(100)-oriented Bi2Cl2F2O surface (C2/m, #12)
functional: r²SCAN+rVV10
valence band maximum below the vacuum level: 7.61 eV

chalcopyrite CuGaTe2 (I-42d), (110) surface
functional: DFT (r2SCAN)
valence band maximum below the vacuum level: 4.88 eV

BiOCl (R-3m), (0001) surface
functional: r²SCAN+rVV10
valence band maximum below the vacuum level: 7.75 eV

CaF2 (Fm-3m), (111) surface
functional: DFT (r2SCAN)
valence band maximum below the vacuum level: 8.50 eV
measured: CaF2 (Fm-3m): ionisation energy 11.96 eV (printed as work function, counted from valence band top)

(100)-oriented Ca2O4Ti surface (Fd-3m, #227)
functional: DFT (r2SCAN)
valence band maximum below the vacuum level: 5.81 eV

Ca4Cu3Zn2P5 (P63/mmc), (0001) surface
functional: DFT (r2SCAN)
valence band maximum below the vacuum level: 3.61 eV

(010)-oriented BrGeN surface (Pca21, #29)
functional: r²SCAN+D4
valence band maximum below the vacuum level: 7.08 eV